Computed values

| Compound | Symmetry | Theory | Result |
|---|---|---|---|
| SrCo₂GeP | Cm, monoclinic | PBEsol | volume 16 Å3/atom |
| YSbS | P4/nmm, tetragonal | PBEsol | shear sound speed (polycrystalline) 2.823 km/s; Debye temperature (elastic) 328.2 K |
| KTiTe₂ | R3m, rhombohedral | PET-OMat-S (machine-learned potential) | lowest ω_opt(Γ) (< 0 if imaginary) 86.78 cm^-1 |
| Ag2SiSe3 | Cmc21 | SCAN | volume 24 Å3/atom |